In4AlGa3P6As2 (space group Pm), -2.4% biaxial (001) strain at constant perpendicular cell length / PBE (remark: doubtful: the gap is so narrow that the bands may be inverted) / hole mass (harmonic mean over directions) 0.134 m_e
BaAg2O2 (space group I41/amd), +0.5% isotropic strain within the (110) plane / PBEsol (remark: doubtful: the differences between the cells may be largely numerical noise or rounding) / hole mass (harmonic mean over directions) 0.559 m_e
AlBNAs (space group P-6m2) / r2SCAN+SOC (remark: doubtful) / hole mass (harmonic mean over directions) 1.028 m_e
ordered Ge0.25Si0.75O2 (space group P2/m), +2% biaxial (001) strain at constant perpendicular cell length / GLLB-SC / hole mass (harmonic mean over directions) 1.673 m_e
ordered In0.5Al0.5Sb (space group P-4m2), +2% isotropic strain within the (110) plane / PBEsol (remark: doubtful: the gap is so narrow that the bands may be inverted) / hole mass (harmonic mean over directions) 0.047 m_e
tetragonal zirconia, -4.5% isotropic strain within the (100) plane / mBJ / hole mass (harmonic mean over directions) 1.436 m_e
SrAl2ZrO6 (space group P4/mmm), at 6 GPa / PBEsol / hole mass (harmonic mean over directions) 0.768 m_e
La2YTaO7 (space group Cmmm) / RPBE / hole mass (harmonic mean over directions) 2.132 m_e